Calculated properties

crystal	case	theory	remark	interatomic distance between bonded O and Si atoms [Å]	surface–adsorbate O–Sn bond length [Å]
silanol-terminated SiO2 (α-cristobalite, (101) face) with 4.9 single ≡Si–OH sites per nm²	surface O atom (bonded to Si, and to Sn of the adsorbate; 0.4 Å below the adsorbate-free surface's top heavy atom) beside the adsorbed product of the step O-Sn(NMe2)3* + NH3 → O-Sn(NH2)(NMe2)2* + HNMe2 (earlier: Sn(NMe2)4 binds at O-H and loses NMe2 as HNMe2), adsorbed at an areal density of 0.61/nm²	r²SCAN+rVV10	the product may have lower forms	1.59	1.96